The 16 Ga atoms in amorphous oxide with a metal composition of In:Ga:Zn = 4:2:3 (defect-free, quenched sample 3) was studied in LAK on r2SCAN geometries (remark: such values missed their lab check; a learned potential made the glass), where its average absolute nuclear quadrupole coupling constant C_Q of ⁷¹Ga across all sites equals 15.3 MHz, its average magnitude of C_Q(⁷¹Ga) for the 12 Ga atoms bonded to 4 O equals 15.0 MHz and its average magnitude of C_Q(⁷¹Ga) for the 4 Ga atoms bonded to 5 O equals 16.2 MHz.